Crystal	Symmetry	Functional	Remark	Calculated energy band gap [eV]
S<sub>5</sub>TeTi<sub>3</sub>	P3m1, #156	HSE	-	0.00
CrPO<sub>4</sub> (chromium phosphate)	Pnma, #62	HSE	-	4.04
Ho<sub>3</sub>Li<sub>4</sub>S<sub>8</sub>Y	R-3m, #166	HSE	4f levels left out	2.88
PdPt<sub>4</sub>	Immm, #71	r²SCAN	-	0.00